First-principles data

AlGaO3 (space group R32), neutral O vacancy (site 2 of 2), 40-atom supercell, referenced to the pure elements
functional: MACE-MPA-0 (machine-learned potential)
formation enthalpy: 5.45 eV